Relaxed structures from a DFT study of the gas-phase oxidative addition Ru(PF3)4 + HCl → RuHCl(PF3)4

They can include metastable forms and fragments. Learned potentials proposed many of the starting structures.

The reactants' complex (1 Cl, 12 F, 1 H, 4 P and 1 Ru atoms, singlet), relaxed in ωB97X-D3(BJ):
19
pbc="F F F"
Ru -0.233 0.019 0.12
F 2.839 -0.819 0.534
P 1.404 -1.378 0.232
F 1.486 -2.596 1.236
F 1.77 -2.198 -1.057
F -1.216 2.765 -1.483
P -0.095 1.684 -1.24
F 1.081 2.704 -1.026
F 0.168 1.373 -2.757
F 2.085 1.751 1.702
P 0.617 1.255 1.755
F -0.075 2.608 2.113
F 0.613 0.644 3.194
F -2.626 -0.718 -1.973
P -1.248 -1.208 -1.426
F -0.554 -1.525 -2.775
F -1.694 -2.654 -1.035
Cl -2.314 -0.33 1.603
H -2.007 -1.377 2.282
